Simulation summary

Calculations on cubic Ni$_3$CoSi$_8$ in Pm-3m with r2SCAN meta-GGA yield an average volume per atom of 12.8 Å3/atom.

Calculations on RbTaW2Se6 in P63/mcm with r²SCAN+rVV10 yield an average volume per atom of 26.0 Å3/atom.